amorphous SiOCN with 11 at.% H (Si40O40N18C10H14 model), reaction Si-C + HBr → Si-Br + H-C of one molecule with one Si-C bond, at one 1.98 Å bond picked for a low transition state and for a low product, with the attacked Si bonded to 2 O, 1 N and 1 C, and the leaving C to 2 H and 2 Si at angles of 97°, 109° and 140° to the bond, at the transition state by r2SCAN+rVV10 (remark: the glass is a bond-switching model) → attacked-Si Bader charge 3.07 e, partial charge (Bader) on the leaving C -1.25 e, q_Bader(Br of the molecule) -0.60 e, transferred-H Bader charge 0.30 e
beta-Ga2O3 in C2/m, Fe on Ga's site next to Ge on Ga's site, in its lowest form at each charge by HSE06 (remark: the supercell may bias an open shell's anisotropy; its two charges lie on unlike sites or axes; not checked against measurements) → Fermi level above EV at which the stable charge state changes between +1 and 0, for a hydrostatic volume change of -1.5% 3.339 eV, Fermi level above EV at which the stable charge state changes between +1 and 0, for a hydrostatic volume change of +1.5% 3.241 eV, thermodynamic transition level ε(+1/0) relative to the valence band maximum under -2% biaxial strain in the (001) plane 3.394 eV, thermodynamic transition level ε(+1/0) relative to the valence band maximum under +2% biaxial strain in the (001) plane 3.074 eV, ε(+1/0) − E_VBM under [100] uniaxial stress at -1% strain 3.298 eV, ε(+1/0) − E_VBM under [100] uniaxial stress at +1% strain 3.280 eV